{"formula": "monoclinic Ba2Mg3H10", "sg": "C2/m", "xc": "DFT (r2SCAN)", "atomic volume [A^3/atom]": 12.7}
{"formula": "monoclinic C13H15BrO3", "sg": "P2_1", "xc": "r2SCAN+rVV10", "m_e* [m₀]": 4.40}
{"formula": "cubic FeCoNiAl", "sg": "F-43m", "xc": "DFT (r2SCAN)", "incompressibility [GPa]": 182}
{"formula": "tetragonal SiO2", "sg": "I4/mcm", "xc": "DFT (r2SCAN)", "E_f [eV per atom]": -3.00, "measured": "SiO2 (α-tridymite): formation enthalpy -909.06 kJ/mol (298 K)"}